Q: What does HSE06@PBE give for tetragonal MgSnO₂ [P4mm]?
A: The computed E_gap is 2.25 eV.

Q: What does PW91 give for Sr2ZrTiO6 [I4/m]?
A: The computed E_gap is 2.73 eV.

Q: What does HSE06@PBE give for ZnGa2S4 [Aem2]?
A: The computed E_gap is 2.90 eV.

Task: estimate the DFT (PBEsol) result for a 2D sheet of WVSe₂Te₂ (constrained to the WMoSe₂Te₂ lattice).
Answer: computed E_gap 0.00 eV